First-principles data

crystal & case & method & remark & core-level Zn 2p binding-energy shift (relative to its element's mean in the defect-free film) [eV] \\
\hline
amorphous indium gallium zinc oxide with an atomic ratio of In:Ga:Zn = 1:1:4 & Zn atom (neighbours O at 1.89, 1.90 and 1.95 Å; nearest metal Zn at 3.11 Å; 2.48 Å from the defect) at an O vacancy (charge +2; the missing O was bonded to 1 In and 3 Zn; nearest metals In at 1.6 Å, Zn at 2.5 Å, Zn at 2.5 Å, Zn at 2.7 Å and Ga at 3.0 Å) & LAK ΔSCF on r²SCAN geometries & not checked against measurements; a learned potential made the glass; without the cell's charged background, about 0.2 eV higher per unit of positive charge & 0.80 \\